r2SCAN predicts that a (0001)-oriented surface of HfN2SbTi2 [P63/mmc] has an E_vac − EF of 5.24 eV.